Calculated properties

HSE predicts that rhombohedral Mg$_2$HfGeO$_6$ (R3) (+1.2% uniaxial deformation along [0001]) has a calculated bandgap of 5.9 eV.

r²SCAN gives La2Rh4FeBi3 (P-4m2) (remark: not the ground state) a calculated bandgap of 0.0 eV.

r²SCAN gives orthorhombic Sc$_4$Al$_3$Ge (Pmm2) a volume per atom of 21 A^3/atom.

PET-OMat-S (machine-learned potential) gives YNi2Sb (P63/mmc) a G$_H$ of 47.84 GPa, an E$_{Hill}$ of 125.2 GPa, an elastic stiffness c11 of 196.2 GPa, an elastic stiffness c12 of 105.8 GPa, an elastic stiffness c13 of 74.51 GPa and an elastic stiffness c33 of 122.8 GPa.

PBEsol+SOC gives tetragonal Co$_4$Rh (I4/m) (at a pressure of 4 GPa) a calculated bandgap of 0.0 eV.

rVV10 gives orthorhombic W$_3$SiC (Cmcm) a density of states N(E) averaged over approximately E$_F$ ± 0.2 eV of 0.669 states/eV per atom.

HSE predicts that monoclinic Pb$_2$Sn$_2$HgS$_5$ (Cm) has a calculated bandgap of 1.0 eV.

r2SCAN+rVV10 gives cubic Ba$_2$MnNbO$_6$ (Fm$\bar{3}$m) (collinear AFM, moments changing sign from one (001) plane to the next) (remark: doubtful: it includes the strain energy of another functional's geometry) an energy relative to the FM-initialized state of -70.67 meV per Mn atom.